Calculated properties

Q: What does TPSS give for B2 SrTe?
A: The photon energy at which the absorption coefficient reaches 10 μm⁻¹ is 1.928 eV, the R(589 nm) is 30.14 %, the RI at 589 nm is 3.305, the k (589 nm) is 0.626, the RI at 193 nm is 1.280 and the k (193 nm) is 2.324.
In the lab, SrTe (Fm-3m) shows a refractive index of 2.41 (at 589 nm).

Task: estimate the MS2 result for sodium calcium antimonide (NaCaSb) (space group F-43m).
Answer: photon energy at which the absorption coefficient reaches 10 μm⁻¹ 2.308 eV, R(589 nm) 29.38 %, RI at 589 nm 3.364, k (589 nm) 0.091, RI at 193 nm 0.999 and k (193 nm) 1.339

Task: estimate the PBEsol result for aluminum vanadium oxide (AlVO4) (space group I4_1/amd) (on the lattice of ScVO4).
Answer: photon energy at which the absorption coefficient reaches 10 μm⁻¹ 2.949 eV, R(589 nm) 20.70 %, RI at 589 nm 2.670, k (589 nm) 0.000, RI at 193 nm 1.857 and k (193 nm) 1.258

Q: What does r2SCANh give for Pb2CaB6O12 (space group R-3)?
A: The photon energy at which the absorption coefficient reaches 10 μm⁻¹ is 6.398 eV, the R(589 nm) is 7.849 %, the RI at 589 nm is 1.778, the k (589 nm) is 0.000, the RI at 193 nm is 2.473 and the k (193 nm) is 0.164.

Q: What does mTASK give for calcium copper hafnium sulfide (CaCu2HfS4) (space group I222) (at 3 GPa)?
A: The photon energy at which the absorption coefficient reaches 10 μm⁻¹ is 2.255 eV, the R(589 nm) is 26.62 %, the RI at 589 nm is 3.102, the k (589 nm) is 0.288, the RI at 193 nm is 2.438 and the k (193 nm) is 1.425.

Task: estimate the r2SCAN result for tin magnesium oxide (Sn2MgO3) (space group Pmn2_1) (+2% biaxial strain in the (001) plane, other dimensions held).
Answer: photon energy at which the absorption coefficient reaches 10 μm⁻¹ 2.248 eV, R(589 nm) 24.37 %, RI at 589 nm 2.934, k (589 nm) 0.200, RI at 193 nm 1.703 and k (193 nm) 1.047

Task: estimate the GW (G₀W₀@HSE06) result for Na3LaAs2 (space group P-3m1) (remark: doubtful: the result may have an error that comes from the set-up or the analysis).
Answer: photon energy at which the absorption coefficient reaches 10 μm⁻¹ 2.435 eV, R(589 nm) 31.43 %, RI at 589 nm 3.552, k (589 nm) 0.003, RI at 193 nm 1.105 and k (193 nm) 2.209

Task: estimate the r2SCAN+D3(BJ) result for N (space group C222_1).
Answer: photon energy at which the absorption coefficient reaches 10 μm⁻¹ 8.909 eV, R(589 nm) 2.951 %, RI at 589 nm 1.415, k (589 nm) 0.000, RI at 193 nm 1.553 and k (193 nm) 0.000
In experiments on N2 (solid), the refractive index is 1.22 (4 K).

Task: estimate the PBEsol result for PbTiGeO5 (space group C2/c).
Answer: photon energy at which the absorption coefficient reaches 10 μm⁻¹ 2.794 eV, R(589 nm) 22.27 %, RI at 589 nm 2.787, k (589 nm) 0.013, RI at 193 nm 2.183 and k (193 nm) 1.315

Task: estimate the PBEsol result for cesium potassium thallium chloride (CsK2TlCl4) (space group P2/m) (+1.5% biaxial strain in the (010) plane).
Answer: photon energy at which the absorption coefficient reaches 10 μm⁻¹ 4.444 eV, R(589 nm) 8.737 %, RI at 589 nm 1.839, k (589 nm) 0.000, RI at 193 nm 1.619 and k (193 nm) 0.704

Task: estimate the PBEsol result for IrAsTe (space group Pca2_1) (-0.75% uniaxial strain along [010]).
Answer: photon energy at which the absorption coefficient reaches 10 μm⁻¹ 1.696 eV, R(589 nm) 52.18 %, RI at 589 nm 5.833, k (589 nm) 1.451, RI at 193 nm 1.433 and k (193 nm) 2.525

Q: What does HSE06 give for KRbSn2O3 (space group R-3m)?
A: The photon energy at which the absorption coefficient reaches 10 μm⁻¹ is 3.174 eV, the RI at 193 nm is 1.548 and the k (193 nm) is 0.666.